[HSE06-D3(BJ)//r²SCAN+rVV10] β-ZrF4(100) with one added ZrF4 unit, reaction Zr(dmae)* + 3 F* → ZrF3(dmae)(g) (dmae = 2-dimethylaminoethoxide) at the added Zr atom (originally bonded to 6 F), periodic surface cell, 1.54 nm² in area (remark: not checked against measurements): desorption energy (E_des) of the etch product = 2.53 eV
[HSE06] zircon-type HfSiO4, Gd substituting for Hf: dNN(Gd–O) at q = +1 = 2.16 Å, gadolinium displacement from the lattice site in the +1 charge state = 0.21 Å, dNN(Gd–O) at q = -1 = 2.24 Å, gadolinium displacement from the lattice site in the -1 charge state = 0.00 Å
[PBEsol] Bi_6/ZrN(100) (clean surface), lowest-energy isomer identified, without surface reaction (remark: the same calculation in r2SCAN+rVV10 missed its lab check; the flat form isn't level): Eb = [n E_adatom/slab − E_cluster/slab − (n − 1) E_slab]/n = -0.03 eV, mean adsorption energy per atom relative to free atoms (positive = exothermic) = 3.06 eV, dissociation energy into adsorbed 4-atom and 2-atom clusters = 0.31 eV, dissociation energy into adsorbed 3-atom and 3-atom clusters = 0.18 eV
[PBEsol on rescaled r²SCAN geometries] HfN (Fm-3m), isolated 1.13 nm thick (100) slab, 5-monolayer film, J ∥ [011], 300 K (remark: not checked against measurements): Sharvin conductance per unit width with EF shifted by -0.2 eV = 14.3 G₀/nm, Sharvin conductance per unit width with EF shifted by -0.1 eV = 14.6 G₀/nm, Sharvin conductance per unit width with EF shifted by +0.1 eV = 14.2 G₀/nm, Sharvin conductance per unit width with EF shifted by +0.2 eV = 14.5 G₀/nm